DFT results

Crystal	Symmetry	System	Method	Result
ZrTiIr	No. 74	under biaxial strain of +1% in the (001) plane	r2SCAN	largest Ir–ligand distance in the first coordination shell 3.193 Å; out-of-plane strain ε⊥ for the (001) orientation -0.959 %
Nb5Ir7	No. 25	under biaxial strain of +1.2% in the (001) plane	r2SCAN	largest Ir–ligand distance in the first coordination shell 2.952 Å; out-of-plane strain ε⊥ for the (001) orientation -0.954 %
MoIr	Pnma	-2% uniaxial strain along [001]	r2SCAN	largest Ir–ligand distance in the first coordination shell 2.809 Å; average transverse strain 0.576 %
IrPtRh4Ni2Al8	Imm2	-4.5% uniaxial strain along [001]	r2SCAN	largest Ir–ligand distance in the first coordination shell 3.184 Å; average transverse strain 2.601 %
Sr2IrPtGa4	Amm2	-	r2SCAN	largest Ir–ligand distance in the first coordination shell 2.557 Å
WIr3Co2	C2/m	-0.75% uniaxial strain along [001]	PBEsol	largest Ir–ligand distance in the first coordination shell 2.749 Å; average transverse strain 0.266 %
Y7Ir2Te2	No. 44	under biaxial strain of +1.5% in the (010) plane	r2SCAN	largest Ir–ligand distance in the first coordination shell 3.132 Å; out-of-plane strain ε⊥ for the (010) orientation -1.341 %
Ba3IrO6	No. 12	under biaxial strain of -2.4% in the (010) plane	HSE06	largest Ir–ligand distance in the first coordination shell 1.935 Å; out-of-plane strain ε⊥ for the (010) orientation 2.510 %
iridium diboride (IrB2)	No. 59	at 5 gigapascals	r2SCAN	largest Ir–ligand distance in the first coordination shell 2.246 Å; ΔV/V0 -1.687 %
MgIrSn2	Cmcm	+3% uniaxial strain along [001]	r2SCAN	largest Ir–ligand distance in the first coordination shell 2.902 Å; average transverse strain -0.869 %
IrRhSi2	No. 11	under biaxial strain of +0.5% in the (010) plane	r2SCAN	largest Ir–ligand distance in the first coordination shell 3.133 Å; out-of-plane strain ε⊥ for the (010) orientation -0.765 %
Ba2Ir3O8	No. 12	under biaxial strain of -1.2% in the (001) plane	r2SCAN	largest Ir–ligand distance in the first coordination shell 2.107 Å; out-of-plane strain ε⊥ for the (001) orientation 1.209 %